Calculated properties

r²SCAN predicts that a (11$\bar{2}$0)-oriented surface of trigonal NiPd (P3m1, #156) (4.0 Å film) has a workfunction of 4.5 eV.

r2SCAN+rVV10 gives the (001) surface of CaNiIn2 (Cmcm) (7.5 Å film) a workfunction of 4.0 eV.

HSE06 predicts that a (11$\bar{2}$0)-oriented surface of rhombohedral hafnium indium carbide (R3m, #160) (4.9 Å film) has a workfunction of 3.6 eV.

vdW-DF3-opt1 predicts that a (100) film of BaPd2Sb2 (about 7 Å thick) has a workfunction of 3.9 eV.

GAM gives the (110) surface of TaSe4 (P4/mcc) (12.5 Å film) a workfunction of 3.8 eV.

HSE06 gives a (100)-oriented surface of tetragonal MgNiRh$_2$ (I$\bar{4}$m2, #119) (3.7 Å film) a workfunction of 4.2 eV.

SG4 gives a (11$\bar{2}$0)-oriented surface of rhombohedral NV$_2$Zn (R$\bar{3}$m, #166) (8.6 Å film) a workfunction of 3.7 eV.

GGA-PBEsol predicts that the (010) surface of Ba2SrPd (Immm) (9.1 Å film) has a workfunction of 2.3 eV.